| Formula | Symmetry | Functional | Result | experimental value |
|---|---|---|---|---|
| CsKAu2Se2 | Amm2 | r2SCAN+rVV10 | hole eff. mass (a direction) 0.59 m_0; mh* (∥ b) 0.91 m_0; hole effective mass along the c axis 2.6 m_0 | - |
| K2SeI2Br4 | I4/m | r2SCAN+rVV10 | mean Bader charge on potassium atoms 0.86 e; mean Bader charge on selenium atoms 0.70 e; mean Bader charge on iodine atoms -0.33 e; mean Bader charge on bromine atoms -0.44 e | - |
| CaMg9Zn2 | I41/amd | r2SCAN | number of 3d electrons per zinc atom in filled states 10; mean energy of the filled zinc 3d states measured from the Fermi level -7.49 eV | - |
| Sc4Pd2CuIn | R-3m | r2SCAN | CIE L* 67; a* 3; yellowness (b*) 5; C* (CIELAB color) 6 | - |
| Ca5Y3Se8 | R-3m | r2SCAN+rVV10 | CIE L* 31; a* 0.00; yellowness (b*) -17; C* (CIELAB color) 17 | - |
| LaPt4Al | Cmmm | r2SCAN | number of 3p electrons per aluminum atom in filled states 2.2; mean energy of the filled aluminum 3p states measured from the Fermi level -4.18 eV | - |
| CoPt8Cu2 | C2/m | r2SCAN | ρλ along the worst axis 16.8 ×10⁻¹⁶ Ω m²; current spin polarisation P 6 % | - |
| C7H9CuIN | C2/c | r2SCAN+rVV10 | hole effective mass along the c axis 1.3 m_0 | - |
| Cu6CrO8 | Fm-3m | r2SCAN+U | unsigned quadrupole coupling constant (QCC) of Cr 1.60 MHz; highest NQR transition frequency for Cr 0.854 MHz; Vzz(O) 1.61 ×10²¹ V/m²; O-site field-gradient asymmetry parameter 0.59; unsigned quadrupole coupling constant (QCC) of O 0.997 MHz; highest NQR transition frequency for O 0.282 MHz | - |
| Cr3SeI7 | P3m1 | r2SCAN+U+rVV10 | magnetization M 0.8 Bohr magnetons per atom | - |
| Pd8SbAs2 | C2/m | r2SCAN | number of 4d electrons per palladium atom in filled states 9.3; mean energy of the filled palladium 4d states measured from the Fermi level -3.08 eV; number of 5s electrons per antimony atom in filled states 1.5; mean energy of the filled antimony 5s states measured from the Fermi level -10.46 eV; number of 5p electrons per antimony atom in filled states 3.2; mean energy of the filled antimony 5p states measured from the Fermi level -4.47 eV | - |
| Ta2Ni3Si | R-3m | r2SCAN | reflectivity (450 nm) 52 %; reflectivity (550 nm) 52 %; reflectivity (633 nm) 55 %; reflectivity (650 nm) 57 % | - |
| Ra2OIF | C2/m | r2SCAN+rVV10 | average volume per atom 31 A^3/atom | - |
| Sr2ZnIn8 | P4/mmm | r2SCAN | ρλ along the worst axis 17.1 ×10⁻¹⁶ Ω m² | - |
| tetragonal Ta5Si3 | - | r2SCAN | enthalpy of formation -0.6 eV/atom | formation enthalpy -76 kcal/mol (298 K) |
| Y6CuBi2 | P-62m | r2SCAN+rVV10 | saturation magnetization 0.25 T; spin polarization at the Fermi level 37 % | - |
| SrRh6As4 | P-6m2 | r2SCAN | imaginary part of the interband dielectric function at 3 eV 14; imaginary part of the interband dielectric function at 5 eV 7.6 | - |
| NiRu2Ir2 | C2/c | r2SCAN | unsigned quadrupole coupling constant (QCC) of Ru 22.3 MHz; highest NQR transition frequency for Ru 6.61 MHz | - |
| Zr5Ni | Cm | r2SCAN | ε1 at 633 nm -4.0; imaginary relative permittivity (2nk) at 633 nm 23 | - |
| Zr2CrRh | P4/mmm | r2SCAN | bare Drude plasma energy 2.95 eV; minimum principal-axis bare plasma energy ħω_p,min 1.65 eV; lowest bulk plasmon energy 11.52 eV; LSPR quality factor −ε′/ε″ (λ = 633 nm) 0.21; fraction of incident sunlight absorbed by an opaque specimen 40 %; visible transmittance T_vis at a film thickness of 10 nm 24 % | - |
| Mg12In6Ga | R-3 | r2SCAN | number of 4p electrons per gallium atom in filled states 2.6; mean energy of the filled gallium 4p states measured from the Fermi level -3.68 eV | - |
| La4PtN2 | Cmcm | r2SCAN | Fermi-level density of states g(EF) in the presence of SOC 0.68 per eV per atom; E_coh with spin-orbit coupling 5.49 eV/atom | - |
| Li5MnCl8 | Cmmm | r2SCAN+U | mean Bader charge on lithium atoms 0.91 e; mean Bader charge on manganese atoms 1.61 e; mean Bader charge on chlorine atoms -0.77 e | - |
| Sc2Pd6B | R-3m | r2SCAN | C11 251 GPa; C12 131 GPa; C13 129 GPa; C33 219 GPa; C44 22.8 GPa; C14 -12.5 GPa | - |